Calculated properties

| formula | space group | system | method | remark | isotropic ¹⁷⁷Hf hyperfine coupling a [MHz] | axial ¹⁷⁷Hf hyperfine coupling b (A∥ = a + 2b) [MHz] |
|---|---|---|---|---|---|---|
| monoclinic HfO2 | P21/c | Nb on Hf's site next to Zr on Hf's site, charge 0, spin 1/2, about C1 symmetry, nucleus: Hf with 7 O at 2.04 to 2.26 Å, 3.29 Å from the atom with the most spin | r2SCAN on HSE06 geometries | hardly checked against measurements for such a metal; the isotropic part lacks core polarization | 6.03 | 0.24 |